DFT results

1. Ru2CoNi [R-3m]: PBEsol C12 193.0 GPa, C13 136.9 GPa, C33 535.9 GPa, C44 145.7 GPa, highest spin moment of any atom 1.082 μ_B, Poisson's ratio ν_H in the Hill approximation 0.262
2. MgPb3S4 [R-3m], (11-20) slab, film thickness 8.1 Å: HSE06 average nearest-neighbor distance 2.618 angstrom, geometric slab thickness excluding atomic radii 6.712 angstrom, closest atom–atom distance 2.459 angstrom
3. InGaB2N4 [I-42m], neutral N monovacancy (VN), supercell of 32 atoms: HSE06 (remark: doubtful: a hybrid seldom loses a moment, so this one has probably kept a false state from its start) computed maximum gap around the Fermi energy 2.242 eV, computed occupied-unoccupied gap 0.000 eV, total magnetic moment per cell 0.000 μ_B, highest spin moment of any atom 0.000 μ_B
4. ScAuO3 [Cmmm], neutral Au self-interstitial (Au_i), supercell of 30 atoms: HSE06 computed maximum gap around the Fermi energy 0.254 eV, computed occupied-unoccupied gap 0.000 eV, total magnetic moment per cell 1 μ_B, highest spin moment of any atom 0.268 μ_B
5. Nb2Te [P4/nmm]: PBEsol+DMFT largest local d moment surviving at long times in the paramagnet 0.130 μ_B, instantaneous d-shell moment (maximum over sites) 1.756 μ_B, mass enhancement m*/m 1.113
6. Fe5Pt5Pd2 [C2/m], (100) surface, 18.1 Å film: EAM (force field) surface energy per unit area 2.4 J/m2
7. RbCdZrF7 [Cmcm], K substituting for Rb, 1 in 4: HSE06 computed maximum gap around the Fermi energy 7.442 eV, computed occupied-unoccupied gap 7.442 eV
8. Pb3Zr2TiO9 [P3m1], neutral Li interstitial, 30-atom cell: r2SCAN maximum atomic displacement in the host lattice 0.753 angstrom
9. Hf2ZrNbN4 [I-4m2], neutral N monovacancy (VN) (next to 3 Hf, 1 Nb and 2 Zr), 32-atom cell, chemical potentials of the pure elements: r2SCAN+SOC (remark: doubtful: it includes the strain energy of another functional's geometry) ΔE_f 3.0 eV
10. NbW2S3Te3 [Cm], free-standing 2D crystal, 3 layers thick: r2SCAN+rVV10 (remark: doubtful) E_vac − E_F 5.1 eV
11. V2Sn2S3Se5 [Cm], free-standing 2D crystal, 1 layer thick: HSE12s (remark: doubtful: this k-mesh is coarse for a metal) E_vac − E_F 6.4 eV
12. BaAgSi [Immm], (100) slab, film thickness 8.9 Å: HSE06 (remark: doubtful: it includes the strain energy of another functional's geometry) surface energy per unit area 0.7 J/m2
13. Zn5SSe3Te [R3m]: r2SCAN enthalpy of formation -0.8 eV/atom
14. β-TaNO [P2_1/c], Re substitutional on Ta (ReTa), sublattice concentration 1/8: DSH computed maximum gap around the Fermi energy 2.150 eV, computed occupied-unoccupied gap 2.150 eV, total magnetic moment per cell 2 μ_B, highest spin moment of any atom 1.669 μ_B; vs lab value: undoped TaNO (P21/c): band gap 2.5 eV
15. Pd2MnTe4 [I41/amd], Sb substituting for Te, 1 in 16: BEEF-vdW density of states within about 0.4 eV of the Fermi energy 0.644 states/eV per atom, near-E_F spin polarization -13.18 %, total magnetic moment per cell 10.55 μ_B, highest spin moment of any atom 3.139 μ_B
16. HfNi2Si2 [I4/mmm], Ge substitutional on Ni (GeNi), sublattice concentration 1/10: TM density of states within about 0.4 eV of the Fermi energy 0.402 states/eV per atom
17. SnGeSe4 [P2_1/m], free-standing 2D crystal, 2 layers thick: BEEF-vdW E_vac − E_CBM 5.8 eV
18. RbKGe2H6 [Pm]: r2SCAN enthalpy of formation -0.2 eV/atom
19. Sn2Te2Se [R-3m], free-standing 2D crystal, 1 layer thick: LDA computed bandgap energy 0.0 eV
20. HfRhGe [P31m], neutral Rh-on-Hf antisite (RhHf), supercell of 27 atoms: PBEsol density of states within about 0.4 eV of the Fermi energy 0.554 states/eV per atom
21. BaYPt2P2 [P-3m1], (11-20) slab, film thickness 8.2 Å: PBEsol E_vac − E_F 3.7 eV
22. Sc2SnN [P6_3/mmc]: PET-OMat-S (machine-learned potential) volume per atom 17 Å³/atom
23. TaNi4P2 [P4_2/mnm], (001) slab, film thickness 8.7 Å: PBEsol density of states within about 0.2 eV of the Fermi energy 0.735 states/eV per atom
24. kesterite Cu2ZnGeTe4, Mn substitutional on Zn (MnZn), sublattice concentration 1/4: PBEsol (remark: doubtful: the moment doesn't fit the electron count, so bands are partly filled on this k-mesh) total magnetic moment per cell 4.63 μ_B, highest spin moment of any atom 4.026 μ_B